compound  system  method  remark  diffusion barrier of the Cl_MoV_Mo pair along [11̄2] [eV]
Cl diffusion along the coincidence interface of Mo(110) with Si-terminated 3C-SiC(111)  6:5 coincidence cell, rotation angle 19.5°, SiC strained by 2.3% and 0.2%  r²SCAN  this method missed its lab check; an idealized interface; may depend on the cell's width  3.21